First-principles data

Crystal & Space group & Case & Functional & Remark & E_surf [J/m²] & measured \\
\hline
Sc₂AlH₂ (112) surface & No. 139 & - & DFT-r2SCAN & - & 1.48 & - \\
Ho₃ONSe₂ (001) surface & No. 12 & - & DFT-r2SCAN & perhaps lowered by a distortion & 0.76 & - \\
La₈V₇MoO₃₂ (100) surface & No. 1 & - & DFT-r2SCAN & may be polar & 0.56 & - \\
Ni8GaAs2 & Immm & (110) surface, no spin & r2SCAN+rVV10 & - & 1.96 & - \\
Mn11Pd21 & P4/mmm & (100) surface & DFT-r2SCAN & - & 1.65 & - \\
LiNbTeO6 & R3 & (02-21) surface & DFT-r2SCAN & - & 1.21 & - \\
RbSm₂CuSe₄ (001) surface & No. 63 & - & DFT-r2SCAN & - & 0.43 & - \\
SrYCuS₃ (101) surface & No. 62 & - & DFT-r2SCAN & - & 0.64 & - \\
PaPt₂Al (101̄3) surface & No. 194 & - & DFT-r2SCAN & - & 1.69 & - \\
trirutile Bi₂MgO₆ (213) surface & - & - & DFT-r2SCAN & - & 1.02 & - \\
HoSc₂Fe₉ (011̄5) surface & No. 166 & - & DFT-r2SCAN & - & 2.02 & - \\
Fe₃Co₄Ge₂ (101̄0) surface & No. 164 & - & DFT-r2SCAN & - & 2.32 & - \\
In(TeO₃)F (001) surface & No. 11 & - & DFT-r2SCAN & - & 0.56 & - \\
NdNi₄Ga₆ (202̄1) surface & No. 187 & no spin & DFT-r2SCAN & - & 1.30 & - \\
Y2ZrCo2 & Immm & (013) surface & DFT-r2SCAN & - & 1.35 & - \\
ordered Mg₀.₂Cd₀.₈Se (121) surface & No. 82 & - & r2SCAN+rVV10 & - & 0.66 & - \\
Sr2AlGe3 & P3m1 & (10-13) surface & DFT-r2SCAN & - & 0.71 & - \\
ordered Sn₀.₅Ge₀.₅O₂ (302) surface & No. 113 & - & r2SCAN+rVV10 & - & 1.47 & - \\
ScInS3 & C2/m & (201) surface & r2SCAN+rVV10 & perhaps lowered by a distortion & 0.62 & - \\
wurtzite ZnTe (101̄0) surface & - & - & DFT-r2SCAN & - & 0.28 & ZnTe (F-43m): surface energy = 0.56 J/m² ((110) face, fracture energy, fracture experiments) \\
ThHfN₂ (101̄7) surface & No. 166 & - & DFT-r2SCAN & - & 1.69 & - \\
TlSbTe₂ (213̄4) surface & No. 166 & - & DFT-r2SCAN & - & 0.21 & - \\
Ba6Ru3O14 & P3 & (0001) surface & DFT-r2SCAN & - & 0.44 & - \\
ordered HgI₁.₅Br₀.₅ (001) surface & No. 8 & - & r2SCAN+rVV10 & - & 0.11 & - \\
pyrochlore Nd₂Tc₂O₇ (111) surface & - & - & DFT-r2SCAN & may be polar & 1.35 & - \\
LiCu₈Al₂₇As₁₈Se₁₈ (111) surface & No. 115 & - & DFT-r2SCAN & may be polar & 0.86 & - \\
YbAgS₂ (211) surface & No. 141 & - & r2SCAN+rVV10 & - & 0.93 & - \\
ScPt2Si & Cmcm & (110) surface & DFT-r2SCAN & - & 1.82 & - \\
Zn5SeS4 & I-4 & (130) surface & r2SCAN+rVV10 & - & 0.85 & - \\
Cu₄ZrTe₄ (213) surface & No. 121 & - & DFT-r2SCAN & may be polar & 0.49 & - \\
SmPt2Cu3 & P6/mmm & (11-21) surface & DFT-r2SCAN & - & 1.56 & - \\
K₃O(NO₂) & No. 108 & (310) surface plane & DFT-r2SCAN & - & 0.33 & - \\